Computed values

Crystal  Symmetry  System  Method  Result
NbPt3  Pm-3m  -  PBEsol+DMFT  largest persistent d-electron local moment in the paramagnet 0.363 μB; largest instantaneous d-shell magnetic moment 1.741 μB; effective mass enhancement 1.166
ZrTaCoSi2  I-4m2  -  PBEsol+DMFT  largest persistent d-electron local moment in the paramagnet 0.675 μB; largest instantaneous d-shell magnetic moment 1.537 μB; effective mass enhancement 1.554
TaCo4Si5  P4/mmm  -  PBEsol+DMFT  largest persistent d-electron local moment in the paramagnet 0.199 μB; largest instantaneous d-shell magnetic moment 1.312 μB; effective mass enhancement 1.263
Cu2MoSe4  Aem2  -  PBEsol+DMFT  largest persistent d-electron local moment in the paramagnet 0.322 μB; largest instantaneous d-shell magnetic moment 1.814 μB; effective mass enhancement 1.190
Fe6SnSi  R-3m  -  PBEsol+DMFT  largest persistent d-electron local moment in the paramagnet 2.324 μB; largest instantaneous d-shell magnetic moment 2.594 μB
RuCoNi2  Imm2  +0.75% uniaxial strain along [001]  PBEsol+DMFT  largest persistent d-electron local moment in the paramagnet 0.804 μB; largest instantaneous d-shell magnetic moment 1.631 μB; effective mass enhancement 2.010
Li2MnSiSe4  I-42m  -  PBEsol+DMFT  largest persistent d-electron local moment in the paramagnet 4.829 μB; largest instantaneous d-shell magnetic moment 4.847 μB
VMnFeIn  F-43m  -  PBEsol+DMFT  largest persistent d-electron local moment in the paramagnet 1.136 μB; largest instantaneous d-shell magnetic moment 2.283 μB; effective mass enhancement 1.981
Nb4GaS8  F-43m  -  PBEsol+DMFT  largest persistent d-electron local moment in the paramagnet 0.179 μB; largest instantaneous d-shell magnetic moment 1.675 μB; effective mass enhancement 1.161
C6H14Cl4CoP2  P2_1/c  -  PBEsol+DMFT  largest persistent d-electron local moment in the paramagnet 2.867 μB; largest instantaneous d-shell magnetic moment 2.891 μB
HfCr4In3  P4/mmm  -  PBEsol+DMFT  largest persistent d-electron local moment in the paramagnet 3.784 μB; largest instantaneous d-shell magnetic moment 3.966 μB
K2NbVS4  P-6m2  -  PBEsol+DMFT  largest persistent d-electron local moment in the paramagnet 0.160 μB; largest instantaneous d-shell magnetic moment 1.884 μB
TiN  P-6m2  -  PBEsol+DMFT  largest persistent d-electron local moment in the paramagnet 0.222 μB; largest instantaneous d-shell magnetic moment 1.431 μB; effective mass enhancement 1.296
MnHg3S2Te2  R-3m  -  PBEsol+DMFT  largest persistent d-electron local moment in the paramagnet 4.772 μB; largest instantaneous d-shell magnetic moment 4.797 μB
Cr2B  I4/mcm  -  PBEsol+DMFT  largest persistent d-electron local moment in the paramagnet 0.197 μB; largest instantaneous d-shell magnetic moment 1.913 μB; effective mass enhancement 1.249
Hf2VTe6  C2/m  -  PBEsol+DMFT  largest persistent d-electron local moment in the paramagnet 1.858 μB; largest instantaneous d-shell magnetic moment 2.433 μB; effective mass enhancement 2.670